DFT results

[MACE-MPA-0 (machine-learned potential)] FeCo3Pd (space group P-1), uniaxial strain ∥ [010]: +0.5%: volume = 12.2 A^3/atom